{"formula": "(311) L12 Pt₃In surface", "sg": "Pm3̄m", "case": "6.0 Å film", "xc": "SG4", "DOS near EF (about ±0.2 eV) [states/eV per atom]": 0.873}